DFT results

r2SCAN+D3(BJ) gives chalcopyrite GaAlAs₂ (I-42d, #122) (remark: doubtful: it includes the strain energy of another functional's geometry) an energy relative to the R3m structure of 0.29 meV/atom.

r2SCAN+D3(BJ) gives GaS (R-3m) an energy relative to the R3m structure of 5.25 meV/atom.

r2SCAN+rVV10 gives boron monosulfide (P-3m1, #164) an energy relative to the R3m structure of -4.84 meV/atom.

HSE06+D3(BJ) gives monoclinic indium monoselenide (remark: doubtful: it includes the strain energy of another functional's geometry) an energy relative to the R3m structure of -2.99 meV/atom.

r2SCAN+rVV10 predicts that wurtzite MgTe (P63mc) has an energy relative to the R3m structure of -0.46 meV/atom.

GFN1-xTB (tight binding) predicts that germanium carbide (P4₂/mnm, #136) has an energy relative to the R3m structure of 81.04 meV/atom.

HSE12s predicts that MAX-phase V₂GaC (remark: doubtful: it includes the strain energy of another functional's geometry) has an energy relative to the R3m structure of -11.87 meV/atom.

r²SCAN predicts that MgZnS₂ (Pmc2₁, #26) has an energy relative to the R3m structure of -7.63 meV/atom.

r²SCAN predicts that Zn₂SSe (P3m1, #156) has an energy relative to the R3m structure of 3.17 meV/atom.

RPA@r2SCAN gives AlTe (F-43m) an energy relative to the R3m structure of 619.9 meV/atom.

HSE06 predicts that SnHfO3 (R-3c) (remark: doubtful: it includes the strain energy of another functional's geometry) has an energy relative to the R3m structure of 107.9 meV/atom.

TM gives CdZnTe2 (P-4m2) an energy relative to the R3m structure of -9.27 meV/atom.